Computed values

kesterite Ag₂ZnSiSe₄
functional: r2SCAN+SOC
band gap E_g including spin-orbit coupling (r2SCAN): 1.35 eV

K5NaH6 in C2/m
functional: r2SCAN+SOC
band gap E_g including spin-orbit coupling (r2SCAN): 3.71 eV

triclinic YVSeS₃ in P1̄, no. 2
functional: r2SCAN+SOC
band gap E_g including spin-orbit coupling (r2SCAN): 1.16 eV

K2Ag2GeS4 in Fddd
functional: r2SCAN+SOC
band gap E_g including spin-orbit coupling (r2SCAN): 2.13 eV

Zn2SnSe4 in I-42m
functional: r2SCAN+SOC
band gap E_g including spin-orbit coupling (r2SCAN): 1.35 eV

rhombohedral Ba₂AgO₂Cl in R3̄m, no. 166
functional: r2SCAN+SOC
band gap E_g including spin-orbit coupling (r2SCAN): 3.07 eV

tetragonal CdGa₂Po₄ in I4̄, no. 82
functional: r2SCAN+SOC
band gap E_g including spin-orbit coupling (r2SCAN): 0.00 eV

Bi2(SO4)(TeO3)2 in C2/c
functional: r2SCAN+SOC
band gap E_g including spin-orbit coupling (r2SCAN): 3.67 eV

orthorhombic ZnScInS₄ (zinc scandium indium sulfide) in Imma, no. 74
functional: r2SCAN+SOC
band gap E_g including spin-orbit coupling (r2SCAN): 1.66 eV

monoclinic C₁₃H₉ClFNO in Cc, no. 9
functional: r2SCAN+SOC
band gap E_g including spin-orbit coupling (r2SCAN): 3.85 eV

triclinic NbSeSBr₂ in P1̄, no. 2
functional: r2SCAN+SOC
band gap E_g including spin-orbit coupling (r2SCAN): 1.57 eV

PbRe2O8 in P31m
functional: r2SCAN+SOC
band gap E_g including spin-orbit coupling (r2SCAN): 3.89 eV

orthorhombic Bi₂TaO₅F in Pca2₁, no. 29
functional: r2SCAN+SOC
band gap E_g including spin-orbit coupling (r2SCAN): 2.47 eV

triclinic C₁₀H₁₀O₃ in P1̄, no. 2
functional: r2SCAN+SOC
band gap E_g including spin-orbit coupling (r2SCAN): 2.40 eV

rhombohedral Li₃Y₃ZrSe₈ (lithium yttrium zirconium selenide) in R3̄m, no. 166
functional: r2SCAN+SOC
band gap E_g including spin-orbit coupling (r2SCAN): 1.45 eV

BaZr4N6 in Cmcm
functional: r2SCAN+SOC
band gap E_g including spin-orbit coupling (r2SCAN): 0.77 eV

rhombohedral Rb₂TiTeO₆ in R3, no. 146
functional: r2SCAN+SOC
band gap E_g including spin-orbit coupling (r2SCAN): 2.73 eV

triclinic C₁₀H₁₈O₃ in P1̄, no. 2
functional: r2SCAN+SOC
band gap E_g including spin-orbit coupling (r2SCAN): 5.42 eV

Cs3CdI5 in Pnma
functional: r2SCAN+SOC
band gap E_g including spin-orbit coupling (r2SCAN): 3.16 eV

tetragonal CsAgC₂ (cesium silver carbide) in P4₂/mmc, no. 131
functional: r2SCAN+SOC
band gap E_g including spin-orbit coupling (r2SCAN): 2.67 eV

triclinic C₁₄H₁₈N₄O₁₂Zn in P1̄, no. 2
functional: r2SCAN+SOC
band gap E_g including spin-orbit coupling (r2SCAN): 2.49 eV

monoclinic C₁₄H₁₈Ag₂Br₄N₂ in P2₁/c, no. 14
functional: r2SCAN+SOC
band gap E_g including spin-orbit coupling (r2SCAN): 2.01 eV

monoclinic intermetallic Rb₂TlBi in P2₁/m, no. 11
functional: r2SCAN+SOC
band gap E_g including spin-orbit coupling (r2SCAN): 0.22 eV

tetragonal AuIn₅Se₈ (gold indium selenide) in P4̄2m, no. 111
functional: r2SCAN+SOC
band gap E_g including spin-orbit coupling (r2SCAN): 0.41 eV

tetragonal scheelite BiVO4 in I41/a
functional: r2SCAN+SOC
band gap E_g including spin-orbit coupling (r2SCAN): 2.28 eV

rhombohedral Li₃SrNbN₃ (lithium strontium niobium nitride) in R3̄, no. 148
functional: r2SCAN+SOC
band gap E_g including spin-orbit coupling (r2SCAN): 2.57 eV

rhombohedral AgInS₂ (silver indium sulfide) in R3̄m, no. 166
functional: r2SCAN+SOC
band gap E_g including spin-orbit coupling (r2SCAN): 1.42 eV
measured: AgInS2 (phase not stated): band gap = 1.9 eV

monoclinic Rb₂PtI₄Cl₂ in C2/m, no. 12
functional: r2SCAN+SOC
band gap E_g including spin-orbit coupling (r2SCAN): 0.69 eV

tetragonal Ba₅Bi₂OTe in P4/mmm, no. 123
functional: r2SCAN+SOC
band gap E_g including spin-orbit coupling (r2SCAN): 0.24 eV

tetragonal Cs₂HgPdCl₆ (cesium mercury palladium chloride) in I4/mmm, no. 139
functional: r2SCAN+SOC
band gap E_g including spin-orbit coupling (r2SCAN): 1.11 eV

monoclinic Cs₂KGaI₄ (cesium potassium gallium iodide) in P2/m, no. 10
functional: r2SCAN+SOC
band gap E_g including spin-orbit coupling (r2SCAN): 3.28 eV

pyrochlore Pb₂Ir₂O₇
functional: r2SCAN+SOC
band gap E_g including spin-orbit coupling (r2SCAN): 0.25 eV